SrHOBr [P63mc] | GGA-PBEsol | CBM effective mass 0.34 mₑ
AgH4C2N3Se2 [P21/c] | r2SCAN+D3(BJ) | CBM effective mass 1.31 mₑ
Lu2Cu2SrPbS6 [Amm2] | r²SCAN | CBM effective mass 0.65 mₑ
C4H5BrAtN3 [P-1] | TASK (remark: doubtful) | CBM effective mass 7.71 mₑ
CdZn4S2Se3 [Imm2] | HSE | CBM effective mass 0.15 mₑ
C10H24Cu2N4O8 [P-1], under 2 GPa | rVV10 (remark: not the ground state; doubtful: two programs disagree under rVV10) | CBM effective mass 3.01 mₑ
Lu4Sc2RhO12 [P1] | r2SCAN+rVV10 | CBM effective mass 1.20 mₑ
ZrHfSnS6 [P3m1] | rev-vdW-DF2 | CBM effective mass 0.54 mₑ
barium calcium telluride (Ba2CaTe3) [P-3m1] | vdW-DF-cx | CBM effective mass 0.31 mₑ
barium titanium oxide (Ba4Ti3O10) [I4/mmm], keeping the Ba4Ge3O10 lattice | r²SCAN | CBM effective mass 0.67 mₑ
AlGaS2 [Cm] | HSE06+D3 (remark: doubtful) | CBM effective mass 0.50 mₑ
magnesium cadmium zinc telluride (MgCdZn2Te4) [Amm2] | HSE | CBM effective mass 0.13 mₑ
CI3F3Si [C2/m], under 3 GPa | HSE06+D3 (remark: doubtful) | CBM effective mass 0.88 mₑ
Ca8BiPTe4Br2 [C222] | GGA-PBEsol | CBM effective mass 0.31 mₑ
B3 MgSe, +1.12% [001]/[110] shear strain | GLLB-SC | CBM effective mass 0.24 mₑ
CaB4O7 [Cmcm], biaxially strained by +3.6% in the (001) plane | r²SCAN | CBM effective mass 0.75 mₑ
Ba2Mg2Sb3 [C2/m], -0.5% uniaxial strain along [001] | r²SCAN | CBM effective mass 0.46 mₑ
SeO2 [P212121] | r2SCAN+D3(BJ) (remark: doubtful) | CBM effective mass 1.94 mₑ
Cd5ZnSTe5 [P3m1] | r2SCAN-L | CBM effective mass 0.11 mₑ
lead tin sulfide (Pb2SnS3) [Amm2], -0.5% [001] uniaxial strain | r2SCAN+rVV10 | CBM effective mass 0.24 mₑ
Sr3Ge2O7 [I4/mmm], -1.5% [110] uniaxial strain | GGA-PBEsol | CBM effective mass 0.35 mₑ
chromium tin tantalum oxide (CrSn2TaO8) [Immm] | GGA-PBEsol | CBM effective mass 0.61 mₑ
LiH4PCO3 [P21/c], +2.4% [010] uniaxial strain | r2SCAN+D3(BJ) | CBM effective mass 0.61 mₑ
magnesium zinc tungsten oxide (MgZnW2O8) [P2] | rSCAN | CBM effective mass 1.73 mₑ